DFT results

| Formula | Symmetry | System | Method | Result |
|---|---|---|---|---|
| Y2Ga2AlN5 | R-3m | on the lattice of Y2Sc2AlN5 | PET-OMat-S (machine-learned potential) | minimum optical phonon frequency ω$_{min}$ at the Γ point (imaginary modes negative) -243.2 cm^-1 |
| BaScTe2F | P4/mmm | - | PET-MAD-S 1.6 (machine-learned potential) | minimum optical phonon frequency ω$_{min}$ at the Γ point (imaginary modes negative) 54.99 cm^-1; lattice thermal conductivity at 300 K, averaged over x, y and z 5.511 W m⁻¹ K⁻¹; lattice contribution to the thermal conductivity normal to the c axis at 300 K 4.928 W m⁻¹ K⁻¹; lattice thermal conductivity in the c direction at 300 K 6.678 W m⁻¹ K⁻¹; average lattice thermal conductivity of the isotopically pure crystal at 300 K 5.590 W m⁻¹ K⁻¹ |
| CdHgZn4Te6 | P3m1 | - | r²SCAN | minimum optical phonon frequency ω$_{min}$ at the Γ point (imaginary modes negative) 18.42 cm^-1 |
| rhombohedral La$_{2}$PtSe | R$\bar{3}$m | - | HISS | minimum optical phonon frequency ω$_{min}$ at the Γ point (imaginary modes negative) 64.83 cm^-1 |
| orthorhombic GaAlB$_{2}$Sb$_{4}$ | Pmm2 | +3% biaxial strain in the (001) plane | PET-OMat-S (machine-learned potential) | minimum optical phonon frequency ω$_{min}$ at the Γ point (imaginary modes negative) 65.54 cm^-1 |
| orthorhombic ordered Sc$_{0.75}$Ga$_{0.25}$N | Cmmm | -1.5% biaxial strain in the (010) plane, other dimensions held | PET-OMAD-S (machine-learned potential) | minimum optical phonon frequency ω$_{min}$ at the Γ point (imaginary modes negative) 101.4 cm^-1 |
| trigonal In$_{5}$AlP$_{4}$As$_{2}$ | P3m1 | - | GFN1-xTB (tight binding) | minimum optical phonon frequency ω$_{min}$ at the Γ point (imaginary modes negative) 23.20 cm^-1 |
| monoclinic SnZr$_{3}$S$_{8}$ | C2/m | - | r2SCAN+D3(BJ) | minimum optical phonon frequency ω$_{min}$ at the Γ point (imaginary modes negative) 27.30 cm^-1 |
| rock-salt indium arsenide | - | +1% biaxial strain in the (001) plane | GGA-PBEsol | minimum optical phonon frequency ω$_{min}$ at the Γ point (imaginary modes negative) 107.7 cm^-1 |
| tetragonal Ni$_{4}$Zn$_{3}$Al | I4/mmm | on the lattice of Pt4Zn3Al | r²SCAN | minimum optical phonon frequency ω$_{min}$ at the Γ point (imaginary modes negative) 100.3 cm^-1 |
| monoclinic Nb$_{4}$CuAgAl$_{6}$ | C2/m | - | r²SCAN | minimum optical phonon frequency ω$_{min}$ at the Γ point (imaginary modes negative) 93.13 cm^-1 |
| AgInSnS4 | I-4 | - | r²SCAN | minimum optical phonon frequency ω$_{min}$ at the Γ point (imaginary modes negative) 50.00 cm^-1; lattice thermal conductivity at 300 K, averaged over x, y and z 2.289 W m⁻¹ K⁻¹; lattice contribution to the thermal conductivity normal to the c axis at 300 K 2.234 W m⁻¹ K⁻¹; lattice thermal conductivity in the c direction at 300 K 2.399 W m⁻¹ K⁻¹; average lattice thermal conductivity of the isotopically pure crystal at 300 K 2.300 W m⁻¹ K⁻¹ |
| rhombohedral AgAl$_{4}$ | R$\bar{3}$m | - | r²SCAN | minimum optical phonon frequency ω$_{min}$ at the Γ point (imaginary modes negative) 74.77 cm^-1 |
| rhombohedral CB$_{4}$Cl$_{6}$O | R3m | - | LDA | minimum optical phonon frequency ω$_{min}$ at the Γ point (imaginary modes negative) 35.35 cm^-1 |
| cubic Ca$_{2}$AlAsO$_{6}$ | Fm$\bar{3}$m | on the lattice of Sr2AlAsO6 | GGA-PBEsol | minimum optical phonon frequency ω$_{min}$ at the Γ point (imaginary modes negative) -185.3 cm^-1; one-third of the trace of the high-frequency dielectric tensor 4.108; static refractive index n(0) averaged over directions 2.027; linear birefringence (e-ray index minus o-ray index) 0.000 |
| orthorhombic TiMoN | Pmn2$_{1}$ | - | GGA-PBEsol | minimum optical phonon frequency ω$_{min}$ at the Γ point (imaginary modes negative) 165.6 cm^-1; EPC constant λ 0.427; average distance an electron travels between collisions at 300 K 4.800 nm |